- ordered Sc0.5In0.5N (space group R-3m): rev-vdW-DF2 (remark: doubtful) hole mass (harmonic mean over directions) 0.415 m_e
- Ga3AlP3Sb (space group P3m1): LDA bulk modulus 74 GPa